crystal	symmetry	system	method	remark	surface energy [J/m2]	measured
B1 RbF(001) surface	-	film thickness 11.5 Å	DFT (r2SCAN)	-	0.19	-
Ru₂PtNi(010) surface	Cm	film thickness 5.3 Å	MACE-MPA-0 (machine-learned potential)	-	2.42	-
Nb2WMo2	R-3m	(0001) surface, 9.2 Å film	optB86b-vdW	doubtful: it includes the strain energy of another functional's geometry	3.61	-
beta-Si₃N₄(0001) surface	-	film thickness 7.3 Å	SevenNet-l3i5 (machine-learned potential)	-	2.71	Si3N4 (phase not stated): mean surface energy 1.8 J/m² (clean powder surface)
In2Ga3P5	Cm	(010) surface, 8.0 Å film	DFT-PBE	-	0.63	-
rock-salt NaH(001) surface	-	film thickness 21.6 Å	DFT (r2SCAN)	doubtful: it includes the strain energy of another functional's geometry	0.25	-
MgHg₃ZnTe₅(100) surface	Imm2	film thickness 4.5 Å	optB88-vdW	doubtful: it includes the strain energy of another functional's geometry	0.30	-
Ta₃Ge₂Si₄(001) surface	C222	film thickness 6.7 Å	DFT-PBE	-	2.35	-
ordered Ge₀.₅Si₀.₅O₂(010) surface	Cmmm	film thickness 9.3 Å	rigid-ion Morse (force field)	-	1.95	-
Be₂MnCo(110) surface	Fm3̄m	film thickness 5.6 Å	optB88-vdW	doubtful: it includes the strain energy of another functional's geometry	2.74	-
ordered GaP₀.₈As₀.₂(100) surface	Imm2	film thickness 5.9 Å	DFT-PBE	-	0.75	-
L10 NiFe(110) surface	P4/mmm	film thickness 5.2 Å	DFT (LDA)	doubtful: it includes the strain energy of another functional's geometry	3.26	-
hexagonal GeO₂(0001) surface	-	film thickness 7.7 Å	DFT (LDA)	doubtful: it includes the strain energy of another functional's geometry	0.79	-
ordered W₀.₅Mo₀.₅N(110) surface	Pmm2	film thickness 7.0 Å	DFT-PBEsol	-	2.03	-
Fe(001) surface	Fm3̄m	film thickness 3.4 Å	DFT-PBEsol	doubtful	2.83	Fe (δ, Im-3m): mean surface energy 2.22 J/m² (high temperature, printed temperature unit doubtful)
Ti₄CN₃(110) surface	P4/mmm	film thickness 4.3 Å	DFT (LDA)	doubtful: it includes the strain energy of another functional's geometry	2.03	-
alpha-ZrSi(010) surface	-	film thickness 7.5 Å	DFT-PBE	doubtful: it includes the strain energy of another functional's geometry	1.82	-
Sn₂Si₃C₄Ge(112̄0) surface	R3m	film thickness 6.8 Å	DFT (r2SCAN)	doubtful: it includes the strain energy of another functional's geometry	1.39	-
SnGeSb₂Te₅(010) surface	Cm	film thickness 6.2 Å	DFT (LDA)	doubtful: it includes the strain energy of another functional's geometry	0.25	-
PtPdGeSi(100) surface	Pmn2₁	film thickness 7.2 Å	PBE+SOC	doubtful: it includes the strain energy of another functional's geometry	1.26	-
BeTe	F-43m	(110) surface, 5.9 Å film	revPBE	-	0.43	-
WMoGe2Si2	P4mm	(110) surface, 7.0 Å film	DFT-PBEsol	doubtful: it includes the strain energy of another functional's geometry	2.24	-
RhCoAl2	P4/mmm	(110) surface, 8.3 Å film	MACE-MPA-0 (machine-learned potential)	-	1.94	-
D019 Mg₀.₂₅Cd₀.₇₅(0001) surface	P6₃/mmc	film thickness 5.1 Å	DFT-PBE	-	0.45	-
PbSnS₂(100) surface	C2/m	film thickness 14.4 Å	DFT-PBEsol	-	0.45	-
α-quartz SiO2	P3221	(0001) surface, 7.4 Å film	DFT (LDA)	doubtful: it includes the strain energy of another functional's geometry	2.60	SiO2 (quartz, P3121): mean surface energy 0.78 J/m² (powder)
ordered TaAs₀.₅P₀.₅(100) surface	Imm2	film thickness 10.1 Å	DFT-PBEsol	-	2.71	-
W₂AlN(101̄0) surface	P6₃/mmc	film thickness 4.9 Å	DFT-PBEsol	doubtful: it includes the strain energy of another functional's geometry	2.31	-
SiC(112̄0) surface	R3̄m	film thickness 4.6 Å	non-SCC DFTB (tight binding)	-	2.62	SiC (phase not stated): mean surface energy 2.8 J/m² (ceramic)
Pt2SSe2Te	Cm	(010) surface, 7.6 Å film	DFT-PBE	doubtful: it includes the strain energy of another functional's geometry	0.90	-
scheelite ZrGeO₄(001) surface	-	film thickness 5.3 Å	DFT-PBE	-	0.82	-
ordered Cd₀.₅Hg₀.₅Te(112̄0) surface	P3m1	film thickness 9.4 Å	DFT-PBE	-	0.13	-